DFT results

According to r2SCAN, the (0001) facet of rhombohedral Ni12Ge4BTe7 (space group R3m) (slab: large) has a Cl adsorption energy (r2SCAN) of -1.43 eV, a r²SCAN adsorption energy of OH of -1.79 eV and a ΔE(Cl*) − ΔE(OH*) computed with r2SCAN of 0.37 eV.
At the r2SCAN level, the (001) surface of Mg5Rh4Hg2 (space group I4/mmm) shows a Cl adsorption energy (r2SCAN) of -0.49 eV.